Calculated properties

Q: What does DFT-r2SCAN give for Zn segregated at the Σ3 (112)[11̄0] symmetric tilt grain boundary in fcc Ir (one solute per 0.72 nm² of boundary area) (remark: this method missed its lab check)?
A: The energy change on moving the solute from a substitutional site in bulk Ir to the most stable segregation site is -0.16 eV.